DD-r²SCAN run on baddeleyite-type HfO2, Au substitutional on Hf (Au_Hf), net magnetization 1 μB (q = -4), 0 μB (q = -5) (remark: it has rearranged away from the named sites; one charge is never the lowest (negative U); an unsure charge correction) finished: mass-weighted lattice relaxation ΔQ between the -4 and -5 charge states = 4.88 amu^½ Å, peak atomic displacement for the -4/-5 charge-state pair = 0.32 Å